crystal; symmetry; functional; undoped Seebeck coefficient with scattering by density of states (600 K) [μV/K]; undoped Seebeck coefficient with scattering by density of states (900 K) [μV/K]
Cu2SiTe2Se; Cmc2_1; HSE06 + SOC; -357; -219